Simulation summary

Within HSE, the F–vacancy complex (F_{O}–V_{O}) in monoclinic hafnia (P2_1/c) (4-fold Hf-coordinated O site (mean distance 2.20 Å) and 3-fold Hf-coordinated O site (mean distance 2.08 Å), total magnetic moment 0 μB for q = -1 and 1 μB for q = -2) (remark: a lower electronic state was found; from an extrapolated curve; such values missed their lab check) is found to have a lattice relaxation energy in charge state -2, starting from the relaxed structure of charge state -1 of 0.66 eV and a S (q = -2, from the q = -1 geometry) of 18.